Calculated properties

When an O atom (bonded to 2 In and 2 Ga; 3.08 Å from the defect) at an O vacancy (charge 0; the missing O was bonded to 3 In; nearest metals In at 1.9 Å, In at 2.0 Å, In at 2.1 Å, Zn at 2.9 Å and Ga at 3.4 Å) in a-InGaZnO4 (cooling rate 3 K/ps) is calculated with DFT-r2SCAN (remark: such values missed their lab check; a learned potential made the glass), the nuclear quadrupole coupling constant C_Q of ¹⁷O is -3.78 MHz and the asymmetry parameter of the nuclear quadrupole interaction is 0.24. We ran PBEsol on HSE06 geometries on an Au(i) center in quartz (SiO2) (P3_221) (q = +2, S = 1/2, approximately C2 symmetry) and found that its net spin magnetization summed over all Au sites is 0.50 electrons, its net spin magnetization summed over all O sites is 0.50 electrons and its net spin magnetization summed over all Si sites is 0.00 electrons.